{"compound": "InP (F-43m) with Cd on 3.12% of the In sites (6.1×10²⁰ cm⁻³)", "system": "periodic array of neutral dopants, at the undoped r2SCAN+rVV10 lattice, no spin-orbit coupling", "method": "TASK on r²SCAN geometries", "remark": "not checked against measurements", "host-core-aligned shift of the valence band maximum (VBM) with doping [eV]": 0.086, "VBM spectral weight [%]": 97, "fraction of the valence band edge state on cadmium [%]": 2.3, "CBM energy of the doped crystal relative to the pristine CBM, after alignment at the host cores [eV]": 0.061, "spectral weight retained by the conduction band edge [%]": 98, "percentage contribution of cadmium to the conduction band minimum (CBM) [%]": 0.6}
{"compound": "P42/mnm phase of SnO₂ containing 1.1×10²¹ hydrogen atoms per cm³ in place of 2.08% of its oxygen atoms", "system": "regularly spaced neutral dopants, constrained to the pristine r2SCAN cell, no SO coupling", "method": "LAK on r²SCAN geometries", "remark": "not checked against measurements", "host-core-aligned shift of the valence band maximum (VBM) with doping [eV]": -0.050, "VBM spectral weight [%]": 95, "fraction of the valence band edge state on hydrogen [%]": 0.0, "CBM energy of the doped crystal relative to the pristine CBM, after alignment at the host cores [eV]": 0.198, "spectral weight retained by the conduction band edge [%]": 94, "percentage contribution of hydrogen to the conduction band minimum (CBM) [%]": 1.9}
{"compound": "GaN (space group P63mc) doped with 2.7×10²¹ cm⁻³ S (6.25% of the N sublattice)", "system": "regularly spaced neutral dopants, constrained to the pristine r2SCAN cell, no SO coupling", "method": "TASK on r²SCAN geometries", "remark": "not checked against measurements; its carriers are neither clearly free nor bound", "host-core-aligned shift of the valence band maximum (VBM) with doping [eV]": -0.033, "VBM spectral weight [%]": 93, "fraction of the valence band edge state on sulfur [%]": 8.4}
{"compound": "β-phase Ga₂O₃ (C2/m) at a doping level of 1.6×10²¹ cm⁻³ (W substituting for 4.17% of the Ga atoms)", "system": "r2SCAN cell dimensions of the dopant-free crystal, periodic neutral dopants on 6-coordinate sites with O ligands, local point group m, spin-orbit effects excluded", "method": "LAK on r²SCAN geometries", "remark": "not checked against measurements; dopant states pin the Fermi level, so the carrier count is an estimate", "host-core-aligned shift of the valence band maximum (VBM) with doping [eV]": -0.041, "VBM spectral weight [%]": 98, "fraction of the valence band edge state on tungsten [%]": 0.1, "VBM exchange splitting ΔEex (minority − majority) [eV]": 0.019, "CBM energy of the doped crystal relative to the pristine CBM, after alignment at the host cores [eV]": 0.107, "spectral weight retained by the conduction band edge [%]": 82}
{"compound": "P-doped 4H-SiC (P6₃mc, 1.3×10²¹ cm⁻³, 2.78% of C sites substituted)", "system": "dopants: neutral and periodic, site: hexagonal, neighbors: 4 Si, lattice: undoped r2SCAN, site symmetry: 3m, SOC: off", "method": "r2SCAN meta-GGA", "remark": "not checked against measurements; another form is close in energy, and other methods may prefer it", "host-core-aligned shift of the valence band maximum (VBM) with doping [eV]": 0.004, "VBM spectral weight [%]": 97, "fraction of the valence band edge state on phosphorus [%]": 5.0, "CBM energy of the doped crystal relative to the pristine CBM, after alignment at the host cores [eV]": -0.132, "spectral weight retained by the conduction band edge [%]": 98, "percentage contribution of phosphorus to the conduction band minimum (CBM) [%]": 2.9}
{"compound": "Si₃Ge:C (P-4m2, [C] = 7.5×10²⁰ cm⁻³, 2.08% of Si sites)", "system": "ordered alloy, periodic array of neutral dopants, site beside 4 Si, at the undoped r2SCAN lattice, site symmetry -42m, no spin-orbit coupling", "method": "r2SCAN meta-GGA", "remark": "not checked against measurements; another form is close in energy, and other methods may prefer it", "host-core-aligned shift of the valence band maximum (VBM) with doping [eV]": -0.008, "VBM spectral weight [%]": 96, "fraction of the valence band edge state on carbon [%]": 1.6, "CBM energy of the doped crystal relative to the pristine CBM, after alignment at the host cores [eV]": -0.019, "spectral weight retained by the conduction band edge [%]": 98, "percentage contribution of carbon to the conduction band minimum (CBM) [%]": 0.0}
{"compound": "ZnO:F (P6_3mc, N_F = 8.8×10²⁰ cm⁻³, substitutional on 2.08% of the O sublattice)", "system": "regularly spaced neutral dopants, constrained to the pristine r2SCAN cell, no SO coupling", "method": "r2SCAN meta-GGA", "remark": "not checked against measurements", "host-core-aligned shift of the valence band maximum (VBM) with doping [eV]": -0.019, "VBM spectral weight [%]": 95, "fraction of the valence band edge state on fluorine [%]": 0.1, "CBM energy of the doped crystal relative to the pristine CBM, after alignment at the host cores [eV]": -0.060, "spectral weight retained by the conduction band edge [%]": 99, "percentage contribution of fluorine to the conduction band minimum (CBM) [%]": 0.5}
{"compound": "cubic SiC (3C, F-43m) with 6.25% of the carbon atoms replaced by nitrogen (3.0×10²¹ cm⁻³)", "system": "regularly spaced neutral dopants, constrained to the pristine r2SCAN cell, no SO coupling", "method": "LAK on r²SCAN geometries", "remark": "not checked against measurements", "host-core-aligned shift of the valence band maximum (VBM) with doping [eV]": -0.143, "VBM spectral weight [%]": 95, "fraction of the valence band edge state on nitrogen [%]": 2.1, "CBM energy of the doped crystal relative to the pristine CBM, after alignment at the host cores [eV]": -0.173, "spectral weight retained by the conduction band edge [%]": 99, "percentage contribution of nitrogen to the conduction band minimum (CBM) [%]": 2.2}
{"compound": "2H-MoSe₂:Re (P63/mmc, [Re] = 5.0×10²⁰ cm⁻³, 3.12% of Mo sites)", "system": "layered bulk, periodic dopants (q = 0), undoped r2SCAN+rVV10 cell, w/o SOC", "method": "LAK on r²SCAN+rVV10 geometries", "remark": "not checked against measurements", "host-core-aligned shift of the valence band maximum (VBM) with doping [eV]": -0.028, "VBM spectral weight [%]": 99, "fraction of the valence band edge state on rhenium [%]": 1.6, "VBM exchange splitting ΔEex (minority − majority) [eV]": 0.034}
{"compound": "InAs (F-43m) with O on 1.56% of the As sites (2.8×10²⁰ cm⁻³)", "system": "periodic array of neutral dopants, at the undoped r2SCAN+rVV10 lattice, no spin-orbit coupling", "method": "LAK on r²SCAN geometries", "remark": "not checked against measurements; its carriers are neither clearly free nor bound", "host-core-aligned shift of the valence band maximum (VBM) with doping [eV]": -0.025, "VBM spectral weight [%]": 96, "fraction of the valence band edge state on oxygen [%]": 0.4}
{"compound": "InGaZnO₄ (R3m) containing 1.4×10²¹ cm⁻³ of Ti_In defects (11.1% of In sites)", "system": "crystal with separate Ga and Zn layers, neutral dopants in a periodic supercell, undoped r2SCAN lattice parameters, without SOC", "method": "HSE06 on r²SCAN geometries", "remark": "not checked against measurements", "host-core-aligned shift of the valence band maximum (VBM) with doping [eV]": 0.008, "VBM spectral weight [%]": 97, "fraction of the valence band edge state on titanium [%]": 0.1, "VBM exchange splitting ΔEex (minority − majority) [eV]": 0.000}
{"compound": "β-phase Ga₂O₃ (C2/m) at a doping level of 3.2×10²¹ cm⁻³ (Hf substituting for 8.33% of the Ga atoms)", "system": "ordered array of neutral impurities, 6 nearest-neighbor O, pure host's r2SCAN lattice, spin-orbit coupling neglected", "method": "LAK on r²SCAN geometries", "remark": "not checked against measurements", "host-core-aligned shift of the valence band maximum (VBM) with doping [eV]": -0.150, "VBM spectral weight [%]": 92, "fraction of the valence band edge state on hafnium [%]": 0.2, "CBM energy of the doped crystal relative to the pristine CBM, after alignment at the host cores [eV]": 0.095, "spectral weight retained by the conduction band edge [%]": 95, "percentage contribution of hafnium to the conduction band minimum (CBM) [%]": 2.2}
{"compound": "InAs (F-43m) with Ga on 6.25% of the In sites (1.1×10²¹ cm⁻³)", "system": "periodic array of neutral dopants, at the undoped r2SCAN+rVV10 lattice, no spin-orbit coupling", "method": "TASK on r²SCAN geometries", "remark": "not checked against measurements", "host-core-aligned shift of the valence band maximum (VBM) with doping [eV]": -0.014, "VBM spectral weight [%]": 99, "fraction of the valence band edge state on gallium [%]": 1.1, "CBM energy of the doped crystal relative to the pristine CBM, after alignment at the host cores [eV]": -0.068, "spectral weight retained by the conduction band edge [%]": 99, "percentage contribution of gallium to the conduction band minimum (CBM) [%]": 4.6}
{"compound": "Si₃Ge:Te (P-4m2, [Te] = 2.5×10²⁰ cm⁻³, 2.08% of Ge sites)", "system": "ordered alloy, neutral dopants in a periodic supercell, undoped r2SCAN lattice parameters, without SOC", "method": "r2SCAN meta-GGA", "remark": "not checked against measurements", "host-core-aligned shift of the valence band maximum (VBM) with doping [eV]": -0.023, "VBM spectral weight [%]": 98, "fraction of the valence band edge state on tellurium [%]": 0.5, "CBM energy of the doped crystal relative to the pristine CBM, after alignment at the host cores [eV]": -0.171, "spectral weight retained by the conduction band edge [%]": 80, "percentage contribution of tellurium to the conduction band minimum (CBM) [%]": 6.8}
{"compound": "In2O3 (Ia-3) with Ga on 6.25% of the In sites (1.9×10²¹ cm⁻³)", "system": "periodic array of neutral dopants, site beside 6 O, at the undoped r2SCAN lattice, site symmetry -3, no spin-orbit coupling", "method": "TASK on r²SCAN geometries", "remark": "not checked against measurements; another form is close in energy, and other methods may prefer it", "host-core-aligned shift of the valence band maximum (VBM) with doping [eV]": 0.034, "VBM spectral weight [%]": 96, "fraction of the valence band edge state on gallium [%]": 0.6, "CBM energy of the doped crystal relative to the pristine CBM, after alignment at the host cores [eV]": -0.017, "spectral weight retained by the conduction band edge [%]": 100, "percentage contribution of gallium to the conduction band minimum (CBM) [%]": 3.5}
{"compound": "In-doped 4H-SiC (P6₃mc, 1.0×10²¹ cm⁻³, 2.08% of C sites substituted)", "system": "dopants: neutral and periodic, site: hexagonal, neighbors: 4 Si, lattice: undoped r2SCAN, site symmetry: 3m, SOC: off", "method": "HSE06 on r²SCAN geometries", "remark": "not checked against measurements; another form is close in energy, and other methods may prefer it", "host-core-aligned shift of the valence band maximum (VBM) with doping [eV]": -0.180, "VBM spectral weight [%]": 78, "fraction of the valence band edge state on indium [%]": 1.3, "VBM exchange splitting ΔEex (minority − majority) [eV]": 0.023, "CBM energy of the doped crystal relative to the pristine CBM, after alignment at the host cores [eV]": 0.012, "spectral weight retained by the conduction band edge [%]": 93}
{"compound": "ZnO (space group P63mc) doped with 2.6×10²¹ cm⁻³ Lu (6.25% of the Zn sublattice)", "system": "regularly spaced neutral dopants, constrained to the pristine r2SCAN cell, no SO coupling", "method": "HSE06 on r²SCAN geometries", "remark": "not checked against measurements", "host-core-aligned shift of the valence band maximum (VBM) with doping [eV]": -0.029, "VBM spectral weight [%]": 78, "fraction of the valence band edge state on lutetium [%]": 0.2, "CBM energy of the doped crystal relative to the pristine CBM, after alignment at the host cores [eV]": -0.265, "spectral weight retained by the conduction band edge [%]": 98, "percentage contribution of lutetium to the conduction band minimum (CBM) [%]": 4.2}
{"compound": "heavily doped Si (Fd-3m) with Sb substituting for 1.56% of the host atoms (7.7×10²⁰ cm⁻³)", "system": "regularly spaced neutral dopants, constrained to the pristine r2SCAN cell, no SO coupling", "method": "TASK on r²SCAN geometries", "remark": "not checked against measurements", "host-core-aligned shift of the valence band maximum (VBM) with doping [eV]": -0.043, "VBM spectral weight [%]": 99, "fraction of the valence band edge state on antimony [%]": 3.1, "CBM energy of the doped crystal relative to the pristine CBM, after alignment at the host cores [eV]": -0.075, "spectral weight retained by the conduction band edge [%]": 97, "percentage contribution of antimony to the conduction band minimum (CBM) [%]": 4.9}
{"compound": "chlorine-doped 2H-WS₂ (P63/mmc) at a doping concentration of 2.3×10²¹ cm⁻³ (6.25% of S sites)", "system": "layered bulk, periodic dopants (q = 0), undoped r2SCAN+rVV10 cell, w/o SOC", "method": "LAK on r²SCAN+rVV10 geometries", "remark": "not checked against measurements; dopant states pin the Fermi level, so the carrier count is an estimate", "host-core-aligned shift of the valence band maximum (VBM) with doping [eV]": -0.078, "VBM spectral weight [%]": 97, "fraction of the valence band edge state on chlorine [%]": 0.5, "VBM exchange splitting ΔEex (minority − majority) [eV]": 0.049, "CBM energy of the doped crystal relative to the pristine CBM, after alignment at the host cores [eV]": -0.224, "spectral weight retained by the conduction band edge [%]": 76}
{"compound": "niobium-doped 2H-WSe₂ (P63/mmc) at a doping concentration of 2.0×10²¹ cm⁻³ (12.5% of W sites)", "system": "layered bulk, periodic dopants (q = 0), undoped r2SCAN+rVV10 cell, w/o SOC", "method": "HSE06 on r²SCAN+rVV10 geometries", "remark": "not checked against measurements", "host-core-aligned shift of the valence band maximum (VBM) with doping [eV]": 0.267, "VBM spectral weight [%]": 92, "fraction of the valence band edge state on niobium [%]": 12, "VBM exchange splitting ΔEex (minority − majority) [eV]": 0.165, "CBM energy of the doped crystal relative to the pristine CBM, after alignment at the host cores [eV]": 0.094, "spectral weight retained by the conduction band edge [%]": 96}
{"compound": "bulk InP (F-43m) in which 3.7% of the phosphorus sites are occupied by silicon (impurity density 7.3×10²⁰ cm⁻³)", "system": "ordered doping with neutral centers, lattice parameters constrained to undoped r2SCAN+rVV10 values, excluding spin-orbit coupling", "method": "r2SCAN meta-GGA", "remark": "not checked against measurements", "host-core-aligned shift of the valence band maximum (VBM) with doping [eV]": 0.194, "VBM spectral weight [%]": 81, "fraction of the valence band edge state on silicon [%]": 8.7, "CBM energy of the doped crystal relative to the pristine CBM, after alignment at the host cores [eV]": 0.084, "spectral weight retained by the conduction band edge [%]": 96, "percentage contribution of silicon to the conduction band minimum (CBM) [%]": 0.7}
{"compound": "InGaZnO₄ (R3m) containing 3.1×10²¹ cm⁻³ of Ce_Ga defects (25% of Ga sites)", "system": "crystal with separate Ga and Zn layers, neutral dopants in a periodic supercell, undoped r2SCAN lattice parameters, without SOC", "method": "HSE06 on r²SCAN geometries", "remark": "not checked against measurements", "host-core-aligned shift of the valence band maximum (VBM) with doping [eV]": 0.002, "VBM spectral weight [%]": 86, "fraction of the valence band edge state on cerium [%]": 0.6, "VBM exchange splitting ΔEex (minority − majority) [eV]": 0.007}
{"compound": "bulk InAs (F-43m) in which 1.56% of the arsenic sites are occupied by sulfur (impurity density 2.8×10²⁰ cm⁻³)", "system": "ordered doping with neutral centers, lattice parameters constrained to undoped r2SCAN+rVV10 values, excluding spin-orbit coupling", "method": "TASK on r²SCAN geometries", "remark": "not checked against measurements", "host-core-aligned shift of the valence band maximum (VBM) with doping [eV]": -0.033, "VBM spectral weight [%]": 98, "fraction of the valence band edge state on sulfur [%]": 0.4, "CBM energy of the doped crystal relative to the pristine CBM, after alignment at the host cores [eV]": -0.060, "spectral weight retained by the conduction band edge [%]": 99, "percentage contribution of sulfur to the conduction band minimum (CBM) [%]": 0.9}
{"compound": "bulk SiGe (F-43m) in which 3.7% of the silicon sites are occupied by boron (impurity density 8.7×10²⁰ cm⁻³)", "system": "ordered alloy, neutral dopants in a periodic supercell, undoped r2SCAN lattice parameters, without SOC", "method": "r2SCAN meta-GGA", "remark": "not checked against measurements", "host-core-aligned shift of the valence band maximum (VBM) with doping [eV]": 0.081, "VBM spectral weight [%]": 99, "fraction of the valence band edge state on boron [%]": 2.0, "CBM energy of the doped crystal relative to the pristine CBM, after alignment at the host cores [eV]": 0.065, "spectral weight retained by the conduction band edge [%]": 99, "percentage contribution of boron to the conduction band minimum (CBM) [%]": 0.9}